DFT results

| Formula | Space group | Theory | Average DOS within approximately ±0.4 eV of the Fermi level [states/eV per atom] |
|---|---|---|---|
| orthorhombic SnNb₂ | No. 69 | r²SCAN | 0.481 |